Calculated properties

Sr2MnNpO6 (space group P21/c) by r2SCAN+U -> effective density of valence states at 300 K 5e+19 per cm³, distance to the next valence band of its spin 0.00 eV, distance to the valence top of the other spin 1.66 eV
ordered Zr0.75Ti0.25Ru (space group Pmmm, #47) by r2SCAN -> unscreened plasma energy of free electrons 4.67 eV, least unscreened plasma energy over polarisations 4.48 eV, lowest plasmon 12.14 eV, sunlight absorbed by an opaque piece 44 %, daylight through a 10 nm film 17 %, width of hyperbolic range 0.00 eV
CaZr4Se8 (space group R-3m) by HSE06 -> calculated band gap 0.00 eV
Cr2IrTe6 (space group C2/m, #12) by r2SCAN+rVV10 -> formation energy -0.32 eV/atom
MnSe (space group P63mc) by r2SCAN shifted to the HSE06 gap -> refractive index at 589 nm (across c) 2.50, refractive index at 589 nm (along c) 2.53 [observed: MnSe (Fm-3m): refractive index 3.12 (at 589 nm), refractive index 2.83 (long-wavelength limit, n infinity)]
Pt3RhSc3 (space group R-3, #148) by r2SCAN -> states at Fermi level with spin-orbit coupling 0.50 per eV per atom, cohesive energy with spin-orbit coupling 5.83 eV/atom
BaF4 (space group R-3m, #166) by r2SCAN+SOC -> valence spin splitting 0.00 meV, valence spin splitting coefficient α 0.00 eV Å, conduction spin splitting 0.00 meV, conduction spin splitting coefficient α 0.00 eV Å
BaPd2SnSb (space group P4/nmm) by r2SCAN -> colour CIELAB (L*) 79, colour CIELAB (a*) 0.00, colour CIELAB (b*) 38, colour CIELAB (C*) 38
ordered Li3As0.5P0.5 (space group P-6m2, #187) by r2SCAN -> electron density of states mass 0.50 m_e, effective density of conduction states at 300 K 8.8e+18 per cm³, distance to the next conduction band 4.13 eV, hole mass 0.93 m_e, hole density of states mass 1.8 m_e, effective density of valence states at 300 K 6.2e+19 per cm³
As3GeNa5 (space group P21/c, #14) by r2SCAN shifted to the HSE06 gap -> calculated onset above band gap 0.08 eV, onset of direct absorption at 10 per μm 1.83 eV, direct absorption at 589 nm 20 per μm, efficiency of an ideal solar cell 0.5 μm thick by direct absorption 30.9 %
Ba8Ca2Sr (space group C2/m, #12) by r2SCAN -> elastic constant (C46) -0.1 GPa
AgAlZn2 (space group Pmm2, #25) by r2SCAN -> volume 15.3 Å³/atom
CoO6WZn2 (space group R3, #146) by r2SCAN+U -> hole mass (in the ab plane) 3.0 m_e, hole mass (along c) 7.7 m_e
Cu2GeTe2 (space group C2/c) by r2SCAN+rVV10 -> permittivity at 633 nm (ε1) 9.0, permittivity at 633 nm (ε2) 18
BiF6LiNi (space group P42nm, #102) by r2SCAN+U -> field gradient Vzz (Li) -0.03 ×10²¹ V/m², field gradient's asymmetry (Li) 0.10, quadrupole coupling size (Li) 0.029 MHz, highest NQR line (Li) 0.015 MHz, field gradient Vzz (Bi) 9.35 ×10²¹ V/m², field gradient's asymmetry (Bi) 0.94
Br6CsPuRb (space group P-31c, #163) by r2SCAN+rVV10 shifted to the HSE06 gap -> refractive index at long wavelengths 1.74, electronic permittivity 3.02, refractive index at 589 nm 1.82, birefringence at long wavelengths 0.042, birefringence at 589 nm 0.068, onset of direct absorption at 1 per μm 2.51 eV
GeInSr (space group C2/m, #12) by r2SCAN -> colour CIELAB (L*) 79, colour CIELAB (a*) 1, colour CIELAB (b*) 0.00, colour CIELAB (C*) 1
Cl6CuPd (space group C2/m, #12) by r2SCAN+U+rVV10 -> volume 21.7 Å³/atom
In2La5Pd (space group Pbam, #55) by r2SCAN -> quadrupole coupling size (In) 130 MHz, highest NQR line (In) 21.5 MHz
Mg2O6VW (space group P1, #1) by r2SCAN+U -> electrons per atom (filled shells, V 3d) 3.1, band centre from the valence band top (filled shells, V 3d) -2.73 eV, electrons per atom (filled shells, W 5d) 3.2, band centre from the valence band top (filled shells, W 5d) -5.69 eV, electrons per atom (filled shells, O 2p) 5.1, band centre from the valence band top (filled shells, O 2p) -4.75 eV
BrLi4N (space group R-3m, #166) by r2SCAN shifted to the HSE06 gap -> onset of direct absorption at 1 per μm 2.98 eV, calculated onset above band gap 0.20 eV, onset of direct absorption at 10 per μm 3.78 eV, direct absorption at 589 nm 0.00 per μm, efficiency of an ideal solar cell 0.5 μm thick by direct absorption 4.3 %
MnRuV2 (space group P4/mmm, #123) by r2SCAN (remark: metallic, and in good metals electrons carry most of the heat) -> bulk over shear modulus 1.36, longitudinal sound speed 5.72 km/s, transverse sound speed 3.49 km/s, mean sound speed 3.85 km/s, Debye temperature 484 K, minimum lattice thermal conductivity 1.3 W/(m K)
La3Pt8Sr (space group R3m, #160) by r2SCAN -> nearest neighbours (Pt–Pt) 2.75 Å, nearest neighbours (La–Pt) 3.21 Å, nearest neighbours (Sr–Pt) 3.24 Å
AuHf3Pd12 (space group P4/mmm, #123) by r2SCAN -> nearest neighbours (Hf–Pd) 2.73 Å, nearest neighbours (Pd–Pd) 2.80 Å, nearest neighbours (Pd–Au) 2.81 Å
CsTlCdBr4 (space group P21/m) by r2SCAN+rVV10 shifted to the HSE06 gap -> onset of direct absorption at 1 per μm 4.50 eV, calculated onset above band gap 0.10 eV, onset of direct absorption at 10 per μm 4.69 eV, direct absorption at 589 nm 0.00 per μm, efficiency of an ideal solar cell 0.5 μm thick by direct absorption 0.0 %
Fe2O24P6TeV3 (space group P1, #1) by r2SCAN+U shifted to the HSE06 gap -> refractive index at 589 nm (at 55° from a) 1.58, refractive index at 589 nm (at 62° from c) 1.72, refractive index at 589 nm (at 26° from b) 1.91
Br6LiTiTl2 (space group C2/m, #12) by r2SCAN+U+rVV10 -> energy above hull 0.0 meV/atom, density 5.57 g/cm³, formation energy with spin-orbit coupling -1.265 eV/atom
Ba2CaPt9 (space group R-3m, #166) by r2SCAN -> plasma frequency 2.98 eV, rms Fermi velocity 3.29 ×10⁵ m/s, resistivity times mean free path 21.4 ×10⁻¹⁶ Ω m², lowest plasma frequency 2.29 eV, highest plasma frequency 3.27 eV, resistivity times mean free path along best axis 19.0 ×10⁻¹⁶ Ω m²
La6As2P3S (space group C2/m) by r2SCAN+rVV10 -> formation energy -1.96 eV/atom
Sr2CoTcO6 (space group P-1) by r2SCAN+U shifted to the HSE06 gap -> refractive index at long wavelengths 2.75, electronic permittivity 7.57, refractive index at 589 nm 2.79, birefringence at long wavelengths 0.391, birefringence at 589 nm 0.479, onset of direct absorption at 1 per μm 1.48 eV
ordered Mg0.5Zn1.5Au (space group Immm, #71) by r2SCAN -> interband ε2 (3 eV) 10, interband ε2 (5 eV) 2.9
Ca2F8HgNa (space group Pmmm, #47) by r2SCAN -> nearest neighbours (Hg–F) 2.17 Å, nearest neighbours (Ca–F) 2.25 Å, nearest neighbours (Na–F) 2.42 Å